First-principles data

NiGe2O6 [Pnma] by r2SCAN → density 5.96 g/cm3, energy relative to competing phases 25 meV per atom, cohesive energy per atom 4.76 eV/atom
NiTi$_{2}$O$_{5}$ [Cmcm, orthorhombic] by HSE06 → computed E$_{gap}$ 3.4 eV